DFT results

the reaction MoH2Cp2* → MoH2(cyclo[CCHCHCHCH])(Cp)* + H* on Si-terminated tetragonal MoSi2(112) precovered with 4.8 I per nm², 1.65 nm² cell
functional: harmonic transition-state theory on r2SCAN+rVV10//rev-vdW-DF2
remark: the same calculation in rev-vdW-DF2 missed its lab check on clean surfaces' barriers; the surface itself rearranges; the layer rearranges into a higher form than its reference, and a lower one may exist; any barrier to entering the layer is left out; may be too fast, as any rise to the separated fragments isn't counted
log10 of the reactive uptake coefficient at 300 °C, excluding site blocking by the layer: -3.7

the reaction HCOOH* → CHOH* + O* on Ru(10-15) precovered with 1.8 (EtCp) per nm², 1.69 nm² cell
functional: harmonic transition-state theory on rev-vdW-DF2
remark: this method missed its lab check on clean surfaces' barriers; any barrier to entering the layer is left out
log10 of the reactive uptake coefficient at 300 °C, excluding site blocking by the layer: -0.2

the reaction CH3CH2I* → CH2CH2I* + H* on Rh(111) precovered with 1.9 (Cp) per nm², 1.57 nm² cell
functional: harmonic transition-state theory on RPBE//rev-vdW-DF2
remark: any barrier to entering the layer is left out; only an estimate, as no saddle converged; further bonds break past the saddle
log10 of the reactive uptake coefficient at 300 °C, excluding site blocking by the layer: -13.6

the reaction CH3OH* → CH2OH* + H* on Ir(111) precovered with 1.9 (EtCp) per nm², 1.61 nm² cell
functional: harmonic transition-state theory on rev-vdW-DF2
remark: this method missed its lab check on clean surfaces' barriers; any barrier to entering the layer is left out
log10 of the reactive uptake coefficient at 300 °C, excluding site blocking by the layer: -4.2

Mo((CH₃)₃CN)2Cl₂(ads) → Mo((CH₃)₃CN)Cl₂(ads) + (CH₃)₃CN(ads) on the Mo(110) surface precovered with 24.0 B atoms per nm², lateral cell area: 1.75 nm²
functional: harmonic transition-state theory on r2SCAN+rVV10//rev-vdW-DF2
remark: the same calculation in rev-vdW-DF2 missed its lab check on clean surfaces' barriers; the barrier may be far too high, as the path may not begin at the reactant's lowest pose; the search may have missed a lower arrangement of the layer; may be too fast, as any rise to the separated fragments isn't counted
log10 of the reactive sticking coefficient at 300 °C: 0.0

Si₃H₈(ads) → SiH₃SiH₂SiH₂(ads) + H(ads) on HfSi(210) (Si termination, b < c < a setting)
functional: harmonic transition-state theory on RPBE//rev-vdW-DF2
log10 of the reactive sticking coefficient at 300 °C: -0.2